r²SCAN predicts that monoclinic terbium sulfide TbS2 in P21/c has an average on-site harmonic force constant for terbium of 123 N/m and an average on-site harmonic force constant for sulfur of 122 N/m. r²SCAN predicts that monoclinic lanthanum yttrium scandium sulfide La2YScS6 in P21/c has an average on-site harmonic force constant for lanthanum of 103 N/m, an average on-site harmonic force constant for yttrium of 154 N/m, an average on-site harmonic force constant for scandium of 135 N/m and an average on-site harmonic force constant for sulfur of 100 N/m. r2SCAN+rVV10 gives trigonal europium magnesium antimonide EuMg2Sb2 in P-3m1 an average on-site harmonic force constant for europium of 61 N/m, an average on-site harmonic force constant for magnesium of 70 N/m and an average on-site harmonic force constant for antimony of 98 N/m. r²SCAN gives YAg(CO3)2 in C2/c an average on-site harmonic force constant for silver of 71 N/m, an average on-site harmonic force constant for yttrium of 224 N/m, an average on-site harmonic force constant for carbon of 895 N/m and an average on-site harmonic force constant for oxygen of 400 N/m. r²SCAN predicts that monoclinic niobium phosphide NbP2 in C2/m has an average on-site harmonic force constant for niobium of 330 N/m and an average on-site harmonic force constant for phosphorus of 178 N/m. r2SCAN+rVV10 predicts that Ca2MgAs2 in Cmc21 has an average on-site harmonic force constant for calcium of 73 N/m, an average on-site harmonic force constant for magnesium of 100 N/m and an average on-site harmonic force constant for arsenic of 102 N/m. r²SCAN gives Lu2GeO5 in P21/c an average on-site harmonic force constant for lutetium of 248 N/m, an average on-site harmonic force constant for germanium of 583 N/m and an average on-site harmonic force constant for oxygen of 234 N/m. r²SCAN predicts that rhombohedral copper chromium selenide CuCrSe2 in R3m has an average on-site harmonic force constant for copper of 66 N/m, an average on-site harmonic force constant for chromium of 148 N/m and an average on-site harmonic force constant for selenium of 134 N/m. r2SCAN+rVV10 gives rhombohedral rubidium cadmium chloride Rb4CdCl6 in R-3c an average on-site harmonic force constant for rubidium of 34 N/m, an average on-site harmonic force constant for cadmium of 87 N/m and an average on-site harmonic force constant for chlorine of 45 N/m. r²SCAN gives orthorhombic barium platinum titanium oxide Ba4PtTi2O10 in Cmce an average on-site harmonic force constant for barium of 96 N/m, an average on-site harmonic force constant for platinum of 671 N/m, an average on-site harmonic force constant for titanium of 384 N/m and an average on-site harmonic force constant for oxygen of 174 N/m. r²SCAN gives triclinic BiNbO4 an average on-site harmonic force constant for bismuth of 181 N/m, an average on-site harmonic force constant for niobium of 488 N/m and an average on-site harmonic force constant for oxygen of 189 N/m. r²SCAN gives V2Fe3Ge2 in R3m an average on-site harmonic force constant for vanadium of 200 N/m, an average on-site harmonic force constant for iron of 243 N/m and an average on-site harmonic force constant for germanium of 213 N/m. r²SCAN gives K2PdC2 in P-3m1 an average on-site harmonic force constant for potassium of 30 N/m, an average on-site harmonic force constant for palladium of 170 N/m and an average on-site harmonic force constant for carbon of 494 N/m. r²SCAN gives cubic Mg2GeO4 in Fd-3m an average on-site harmonic force constant for magnesium of 202 N/m, an average on-site harmonic force constant for germanium of 535 N/m and an average on-site harmonic force constant for oxygen of 255 N/m. r²SCAN predicts that layered perovskite K2ZnF4 has an average on-site harmonic force constant for potassium of 44 N/m, an average on-site harmonic force constant for zinc of 192 N/m and an average on-site harmonic force constant for fluorine of 79 N/m. r²SCAN predicts that rhombohedral CdHPO3 in R-3 has an average on-site harmonic force constant for cadmium of 130 N/m, an average on-site harmonic force constant for hydrogen of 155 N/m, an average on-site harmonic force constant for phosphorus of 960 N/m and an average on-site harmonic force constant for oxygen of 328 N/m. r2SCAN+rVV10 gives Cs3Sb2Br9 in P-3m1 an average on-site harmonic force constant for cesium of 15 N/m, an average on-site harmonic force constant for antimony of 131 N/m and an average on-site harmonic force constant for bromine of 43 N/m. r²SCAN gives orthorhombic Zn2(TeO3)F2 in Pnma an average on-site harmonic force constant for zinc of 142 N/m, an average on-site harmonic force constant for tellurium of 494 N/m, an average on-site harmonic force constant for oxygen of 225 N/m and an average on-site harmonic force constant for fluorine of 82 N/m. r2SCAN+rVV10 gives monoclinic GeS in P21/m an average on-site harmonic force constant for germanium of 107 N/m and an average on-site harmonic force constant for sulfur of 108 N/m. r2SCAN+rVV10 gives orthorhombic calcium aluminum selenide CaAl2Se4 in Cccm an average on-site harmonic force constant for calcium of 43 N/m, an average on-site harmonic force constant for aluminum of 177 N/m and an average on-site harmonic force constant for selenium of 127 N/m. r²SCAN gives SrCu6P2 in P4/mmm an average on-site harmonic force constant for strontium of 59 N/m, an average on-site harmonic force constant for copper of 102 N/m and an average on-site harmonic force constant for phosphorus of 137 N/m. r²SCAN predicts that NiAs-type TiS has an average on-site harmonic force constant for titanium of 147 N/m and an average on-site harmonic force constant for sulfur of 181 N/m. r²SCAN gives monoclinic bismuth magnesium platinum oxide Bi2MgPtO6 in P21/c an average on-site harmonic force constant for bismuth of 174 N/m, an average on-site harmonic force constant for magnesium of 142 N/m, an average on-site harmonic force constant for platinum of 677 N/m and an average on-site harmonic force constant for oxygen of 178 N/m. r²SCAN gives Mn4GeSe8 in F-43m an average on-site harmonic force constant for manganese of 118 N/m, an average on-site harmonic force constant for germanium of 125 N/m and an average on-site harmonic force constant for selenium of 81 N/m.